1. Al2TeSe, Sn substituting for Al (next to 1 Al and 3 Te) in a sheet, 1 in 18: PBE unit-cell parameter a 3.953 angstrom, geometric thickness (center to center of the outermost atoms) 5.115 angstrom, average distance from the dopant site to its 4 nearest neighbors 2.794 angstrom, change in the in-plane area per atom 0.007 %
2. Au$_3$Ag$_5$ (P$\bar{6}$m2, #187): PBE unit-cell parameter a 5.852 angstrom, length of lattice vector c 4.824 angstrom
3. HfZr$_4$TiN$_6$ (Cm, #8), Se substituting for N (site 4 of 6), 5.56% Se substitution: r2SCAN unit-cell parameter a 12.35 angstrom, unit-cell parameter b 3.178 angstrom, length of lattice vector c 7.773 angstrom, average distance from the dopant site to its 6 nearest neighbors 2.477 angstrom, relative variation of the volume per atom 3.932 %
4. TiCrC$_2$ (R$\bar{3}$m, #166), Fe substituting for Cr, 1-in-7 replacement: PBEsol unit-cell parameter a 2.941 angstrom, length of lattice vector c 14.31 angstrom, average distance from the dopant site to its 6 nearest neighbors 2.025 angstrom, relative variation of the volume per atom -0.012 %